trigonal WSc2Ba3O9 (space group P-3m1, #164) by r2SCAN+D3(BJ) → formation energy per atom -3.4 eV per atom
HfMoGa (space group P4/nmm) by r²SCAN → density of states within about 0.4 eV of the Fermi energy 0.407 states/eV per atom